r2SCAN+rVV10 run on Ru(0001)-(2×2) with 0.25 ML of O in hcp sites, surface Ru atom (bonded to O and 9 Ru, and to C of the adsorbate; 1.1 Å below the adsorbate-free surface's top heavy atom; one of 2 alike) beside intact adsorbed CF2, surface concentration Γ = 0.99 nm⁻² (remark: at best metastable, as a reacted form is lower) finished: bond length d(Ru-O) = 2.04 Å, min. Ru-Ru bond distance = 2.60 Å, largest bonded Ru–Ru distance = 2.84 Å, substrate–adsorbate bond distance d(Ru–C) = 2.04 Å